Computed values

DFT-HSE06 gives antisite C on the Si sublattice adjacent to a substitutional vanadium impurity at the Si site in 4H-carborundum (4H polytype, charge 0, spin 1/2, on the quasi-cubic site of Si and the quasi-cubic site of Si, about C1 symmetry, nucleus: V with 4 C at 1.96 to 1.99 Å, part of the defect and with the most spin) (remark: not checked against measurements) a quadrupole coupling eQVzz/h of ⁵¹V of 4.77 MHz and a field-gradient asymmetry η of 0.62.